formula  case  method  remark  result
clean TiN(100)  reaction BuCN → C5H8N* + H* (by C-H scission, with the H going to the surface's N; BuCN = pentanenitrile), slab cell with a surface area of 1.16 nm²  r2SCAN+rVV10  -  H–N separation at the saddle point for the bond that forms 1.32 Å; dTS(C–H) of the bond cleaved in the reaction 1.42 Å; lower limit of the transition-state imaginary frequency 1232 cm^-1
a-Si₃N₄ with an areal density of 4.3 per nm² for NH₂ and 4.3 per nm² for NH  reaction N-H* + Mo(NtBu)2(NMe2)2 → N-Mo(NtBu)(NHtBu)(NMe2)2* (Mo(NtBu)2(NMe2)2 = bis(tert-butylimido)bis(dimethylamido)molybdenum), slab cell with a surface area of 2.33 nm²  r2SCAN+rVV10  one patch of a glass that a learned potential made; the slab has a lower form  H–N separation at the saddle point for the bond that forms 1.16 Å; Mo–N separation at the saddle point for the bond that forms 2.84 Å; dTS(N–H) of the bond cleaved in the reaction 1.50 Å; lower limit of the transition-state imaginary frequency 689 cm^-1
amorphous SiO2 with 4.1 OH per nm²  reaction O-H* + (O)2SiH(NMe2)* → (O)3SiH* + HNMe2 (later ligand exchange; following O-H* + SiH(NMe2)3 → O-SiH(NMe2)2* + HNMe2 and then O-H* + O-SiH(NMe2)2* → (O)2SiH(NMe2)* + HNMe2; the grafted Si is bonded to two O of the surface), 1.45 nm² cell  r2SCAN+rVV10  one patch of a glass that a learned potential made  R(H-N) in the transition-state geometry, new bond 1.11 Å; R(Si-O) in the transition-state geometry, new bond 2.57 Å; TS bond length of the O–H bond that is cleaved 1.45 Å; TS bond length of the Si–N bond that is cleaved 1.81 Å; lower bound on the TS imaginary frequency 101 cm^-1